DFT results

## MgBeZnTe3 (P3m1), (11-20) surface, 6.4 Å film
MS0 results
remark: doubtful: it includes the strain energy of another functional's geometry
surface energy: 0.33 J/m2

## tetragonal ordered Ga₀.₂Al₀.₈As(1 0 0) surface (I4̄m2), 8.0 Å film
r²SCAN results
surface energy: 0.82 J/m2

## tetragonal Br4 Cl2 Cs2 Po1(1 0 1) surface (I4/mmm), 12.5 Å film
r²SCAN results
surface energy: 0.07 J/m2

## orthorhombic zirconium diselenide (ZrSe₂) (Pca2₁), (1 0 0) face, 6.7 Å film
r²SCAN results
surface energy: 0.79 J/m2

## cubic In1 Pd1 Pt1 Sc1(1 1 0) surface (F4̄3m), 9.2 Å film
r2SCAN+SOC results
remark: doubtful: it includes the strain energy of another functional's geometry
surface energy: 1.22 J/m2

## LaPt2Ge (Cmcm), (001) surface, 12.5 Å film
GGA-PBEsol results
surface energy: 1.18 J/m2

## hexagonal C1 Mo2 N2 Ta1(112̄0) surface (P6̄m2), 4.3 Å film
SevenNet-0 (machine-learned potential) results
surface energy: 2.01 J/m2

## orthorhombic ordered InSe₀.₅S₀.₅(1 1 0) surface (Pmn2₁), 7.6 Å film
GGA-PBEsol results
surface energy: 0.25 J/m2

## monoclinic Al3 Sr2 Zn1(0 1 0) surface (Cm), 11.7 Å film
r²SCAN results
surface energy: 0.91 J/m2

## rhombohedral Mg5 Y1(101̄0) surface (R32), 6.4 Å film
GGA-PBEsol results
surface energy: 0.73 J/m2

## CrAl3 (P63/mmc), (0001) surface, 4.5 Å film
CHGNet 0.3.0 (machine-learned potential) results
surface energy: 0.69 J/m2

## monoclinic As4 Ba3 In2(1 1 0) surface (C2/m), 12.5 Å film
PET-MAD-S 1.6 (machine-learned potential) results
surface energy: 0.50 J/m2